With transition-state theory on optB88-vdW//r2SCAN+rVV10, we obtain for the reaction [C6H13S]* + Ru(tmm)(CO)3 → [C6H13S]Ru(tmm)(CO)2* + CO (Ru(tmm)(CO)3 = tricarbonyl(trimethylenemethane)ruthenium) at a full inhibitor layer of hexanethiol (bound by HexSH → C6H13S* + ½ H2; 6.1 per nm²) on clean (111) facet of Cu (1.48 nm² supercell, gas pressure 10 Pa) (remark: not checked against measurements; a structure isn't fully relaxed; from a constrained structure, not a true saddle; its electronic state is in doubt; with estimated vibrations) a log k (base 10, k in s⁻¹) for the surface reaction from the adsorbed state at 250 °C of -79.8.